InGaZnO4 (amorphous, low density, 4.75 g/cm³), O atom (bonded to 1 In, 1 Ga and 1 Zn; 3.77 Å from the defect) at interstitial H (charge -1; as a hydroxyl; nearest metals In at 2.6 Å, Zn at 2.7 Å, In at 2.7 Å, Ga at 3.0 Å and Ga at 3.1 Å) | HSE06 on r²SCAN geometries (remark: such values missed their lab check; a learned potential made the glass; metals trap two of the electrons, and in HSE06 such forms are almost never as stable as charge +1) | ¹⁷O QCC (C_Q) 4.20 MHz